Crystal	Symmetry	Method	VBM offset between the two spin channels [eV]	CBM offset between the two spin channels [eV]
NaMn₂Cr₃S₈	R3m	r²SCAN	0.41	0.90
C₁₂H₃₆Cl₃CrO₆S₆	R3̄	r²SCAN+rVV10	0.17	0.26